Computed values

compound & symmetry & method & surface bandgap normalized to the bulk value (both with the slab's XC functional) [%] \\
\hline
LiInSe2 & R-3m & derived from a search for surface states (r²SCAN+rVV10) & 100 \\